Nb2NiSi2 [#12]
functional: r²SCAN
closest Ni–Si contact distance: 2.21 Å
closest Nb–Si contact distance: 2.61 Å

Y3IrB7 [Cmcm]
functional: r²SCAN
nearest-neighbour B–B distance: 1.76 Å
closest Ir–B contact distance: 2.32 Å
closest Y–B contact distance: 2.63 Å

W2MoSe2S4 [P3m1]
functional: r2SCAN+rVV10
closest Mo–S contact distance: 2.41 Å
closest W–S contact distance: 2.42 Å
closest W–Se contact distance: 2.51 Å

RbMnPuBr6 [P-31c]
functional: r2SCAN+U
closest Mn–Br contact distance: 2.72 Å
closest Pu–Br contact distance: 2.89 Å
closest Rb–Br contact distance: 3.45 Å

NaCeBe2H8 [R-3]
functional: r²SCAN
closest Be–H contact distance: 1.41 Å
closest Ce–H contact distance: 2.35 Å
closest Na–H contact distance: 2.35 Å

Ta2CSe2 [R-3m]
functional: r2SCAN+rVV10
closest Ta–C contact distance: 2.24 Å
closest Ta–Se contact distance: 2.61 Å

TlMoH2Cl8 [#2]
functional: r2SCAN+U+rVV10
closest H–Cl contact distance: 1.31 Å
closest Mo–Cl contact distance: 2.30 Å
closest Tl–Cl contact distance: 3.41 Å

LiCa2CoH6 [Fm-3m]
functional: r²SCAN
closest Co–H contact distance: 1.71 Å
closest Li–H contact distance: 1.86 Å
closest Ca–H contact distance: 2.53 Å

SrMg5Ag2 [#71]
functional: r²SCAN
closest Mg–Ag contact distance: 2.72 Å
closest Sr–Ag contact distance: 3.39 Å

Ag5(AsO4)F2 [#38]
functional: r²SCAN
closest As–O contact distance: 1.70 Å
closest Ag–O contact distance: 2.19 Å
closest Ag–F contact distance: 2.33 Å

La5Sn2N2 [P4/mmm]
functional: r2SCAN+rVV10
closest La–N contact distance: 2.40 Å
closest La–Sn contact distance: 3.31 Å

NaSnAsSe3 [#11]
functional: r2SCAN+rVV10
closest As–Se contact distance: 2.44 Å
closest Sn–Se contact distance: 2.77 Å
closest Na–Se contact distance: 2.91 Å

Cs3KCu2F9 [#164]
functional: r²SCAN
closest Cu–F contact distance: 1.91 Å
closest K–F contact distance: 2.55 Å
closest Cs–F contact distance: 2.99 Å

NaMgScF6 [#163]
functional: r²SCAN
closest Mg–F contact distance: 1.99 Å
closest Sc–F contact distance: 2.02 Å
closest Na–F contact distance: 2.34 Å

C20H14O2S2 [#15]
functional: r2SCAN+rVV10
closest C–H contact distance: 1.08 Å
closest C–O contact distance: 1.25 Å
nearest-neighbour C–C distance: 1.35 Å
closest C–S contact distance: 1.72 Å

Mg2RhTe [#63]
functional: r²SCAN
closest Rh–Te contact distance: 2.66 Å
closest Mg–Rh contact distance: 2.68 Å